Calculated properties

formula & symmetry & functional & result \\
\hline
C$_{10}$H$_6$F$_2$N$_4$ & P$\bar{1}$ & r2SCAN+rVV10 shifted to the HSE06 gap & refractive index at long wavelengths 1.89; electronic permittivity 3.56; refractive index at 589 nm 2.11; birefringence at long wavelengths 0.604; birefringence at 589 nm 0.950; onset of direct absorption at 1 per μm 2.40 eV \\
MgMn2(PO4)2 & P1 & r2SCAN+U shifted to the HSE06 gap & refractive index at long wavelengths 1.63; electronic permittivity 2.65; refractive index at 589 nm 1.64; birefringence at long wavelengths 0.020; birefringence at 589 nm 0.020; Abbe number 63 \\